Calculated properties

Crystal  System  Functional  Remark  Result
Cl-covered Si(001)-2×1 with rebonded SB steps  reaction SiH3(g) + Cl* → SiH3Cl(g) (abstraction by a radical) at a surface Si atom that is rebonded to a step, 4.73 nm² cell  rev-vdW-DF2//r2SCAN+rVV10  not checked against measurements; an electron probably moves on adsorption; the surface has already gained unpaired spins  adsorption energy before reaction (negative if bound) -0.85 eV
β-Si₃N₄(0001) surface with 6.0 NH₂/nm² and 6.0 NH/nm²  reaction N-AlMe(OiPr)* + NH3 → N-Al(NH2)(OiPr)* + CH4 (co-reactant's ligand exchange; following N-H* + AlMe2(OiPr) → N-AlMe(OiPr)* + CH4; the grafted Al is bonded to one N and two NH2 of the surface), 1.50 nm² slab cell  ωB97M-V//r2SCAN+rVV10  not checked against measurements  adsorption energy before reaction (negative if bound) -0.35 eV; reaction energy (from the separated reactants to the separated products) -0.86 eV; reaction energy (from the separated reactants to the adsorbed products, before desorption) -1.03 eV; desorption energy of the gaseous product 0.17 eV
fluorinated (1̄11) facet of m-ZrO₂ carrying 18.0 F per square nanometre  ligand transfer F* + GaCl3 → Cl* + GaFCl2, which hands Cl to a top Zr atom (originally bonded to 5 F and 3 O), lateral cell area of 1.33 nm²  ωB97M-V//r2SCAN+rVV10  not checked against measurements; the starting site has a lower form; the surface is metastable, as it has a lower form  adsorption energy before reaction (negative if bound) -1.02 eV
otherwise H-covered AlN(0001)  reaction NH3(g) + Cl* → NH2* + HCl(g) (exchange with a surface group; the molecule's H atom bonds to the surface group's Cl atom, and the rest of the molecule stays on the surface) at a surface Al atom, H on three top atoms in four, a neighbouring Al bears H, 1.00 nm² cell  r2SCAN+rVV10  not checked against measurements  adsorption energy before reaction (negative if bound) -2.80 eV; reaction energy (from the separated reactants to the separated products) 0.08 eV
5-fold site of α-AlF₃(011̄2)  ligand transfer F* + Hhfac → hfac* + HF, which hands hfac to a top Al atom (originally bonded to 5 F), lateral cell area of 1.92 nm²  ωB97M-V//r2SCAN+rVV10  not checked against measurements  adsorption energy before reaction (negative if bound) -1.78 eV; reaction energy (from the separated reactants to the separated products) -1.20 eV
2×1-reconstructed Ge(001), otherwise H-terminated  reaction SiH2Cl2(g) → SiH2Cl* + Cl* (dissociative adsorption; SiH2Cl goes to the Ge atom and Cl to the Si atom) at the two atoms of one dimer (bare Ge and bare Si), 2.56 nm² slab cell  r2SCAN+rVV10  not checked against measurements  adsorption energy before reaction (negative if bound) -0.38 eV; reaction energy (from the separated reactants to the product) -2.02 eV
clean Si(001)-2×1  reaction BH3(g) → BH2* + H* (dissociative adsorption; BH2 goes to the As atom and H to the Si atom) at the two atoms of one dimer (bare Si and bare As), 2.36 nm² cell  rev-vdW-DF2//r2SCAN+rVV10  not checked against measurements; the adsorbed state is at another site  adsorption energy before reaction (negative if bound) -1.99 eV
hydroxylated (101) surface of α-cristobalite SiO₂, 4.9 OH nm⁻², all single silanols  reaction O-WF5* + AlEt3 → O-WEtF4* + AlEt2F (ligand swap with a co-reactant; following O-H* + WF6 → O-WF5* + HF; the grafted W is bonded to one O of the surface), 1.63 nm² slab cell  r2SCAN+rVV10  not checked against measurements  adsorption energy before reaction (negative if bound) -1.27 eV; reaction energy (from the separated reactants to the separated products) -0.49 eV; reaction energy (from the separated reactants to the separated products, at the best site found) -0.61 eV; reaction energy (from the separated reactants to the adsorbed products, before desorption) -2.14 eV; desorption energy of the gaseous product 1.65 eV
clean Ge(001)-2×1  reaction SiH4(g) → SiH3* + H* (dissociative adsorption) at neighbouring atoms of two dimers in one row (bare Ge and bare Ge), 2.56 nm² cell  HSE06-D3(BJ)//r2SCAN+rVV10  not checked against measurements  adsorption energy before reaction (negative if bound) -0.48 eV; reaction energy (from the separated reactants to the product) -1.35 eV
adsorbate-free amorphous InGaZnO₄  etch step CH3F(g) → CH3 (on 1 O) + F (on 1 In and 1 Zn) (CH3F breaking its C-F bond), lateral cell area of 1.16 nm²  r2SCAN+rVV10  not checked against measurements; one patch of a glass that a learned potential made  adsorption energy before reaction (negative if bound) -0.83 eV; reaction energy (from the separated reactants to the product) -0.55 eV
clean (0001) surface of the α polymorph of Al₂O₃  reaction MoF6 → MoF5* + F* (dissociative adsorption), 1.37 nm² slab cell  rev-vdW-DF2//r2SCAN+rVV10  not checked against measurements; the path was followed in a higher electronic state; the surface has already gained unpaired spins  adsorption energy before reaction (negative if bound) -1.27 eV
H-covered 4H-SiC(0001) surface with steps one bilayer high  reaction SiCl2(g) + H* → SiHCl2* (insertion in a surface bond) at a surface C atom at a step's edge, 2.62 nm² slab cell  r2SCAN+rVV10  not checked against measurements  adsorption energy before reaction (negative if bound) -0.42 eV; reaction energy (from the separated reactants to the product) -1.35 eV
hydroxylated β-Ga₂O₃(010) with 5.8 terminal and 5.8 bridging OH/nm²  reaction O-H* + Sn(tBu)(NMe2)3 → O-Sn(tBu)(NMe2)2* + HNMe2 (first ligand exchange), 1.37 nm² slab cell  r2SCAN+rVV10  not checked against measurements  adsorption energy before reaction (negative if bound) -1.42 eV; reaction energy (from the separated reactants to the separated products, at the best site found) -1.65 eV
monolayer MoS2, with one top S in 16 missing  etch step HCl(g) → Cl (on 1 Mo) + H (on 2 Mo) (HCl splitting its H-Cl bond, starting over Mo and S), lateral cell area of 1.40 nm²  r2SCAN+rVV10  not checked against measurements  adsorption energy before reaction (negative if bound) -0.24 eV; reaction energy (from the separated reactants to the product) -0.07 eV
GaN (0001̄) surface, 2×2, Ga adatoms, otherwise adsorbate-free  reaction N2H4(g) → NH2* + NH2* (dissociative adsorption; NH2 goes to the N rest atom and NH2 to the Ga adatom) at an adatom and the nearest rest atom (bare Ga and bare N), 1.05 nm² slab cell  rev-vdW-DF2//r2SCAN+rVV10  not checked against measurements  adsorption energy before reaction (negative if bound) -1.62 eV; reaction energy (from the separated reactants to the product) -2.69 eV
fluorinated bixbyite In₂O₃(111) slab with a bridging F surface density of 3.4 nm⁻²  etch step *InF2 + HF(g) → *InF2-F + H (on 1 O) (HF splitting its H-F bond), periodic slab with a lateral area of 1.78 nm²  r2SCAN+rVV10  not checked against measurements  adsorption energy before reaction (negative if bound) -1.12 eV; reaction energy (from the separated reactants to the product) -1.12 eV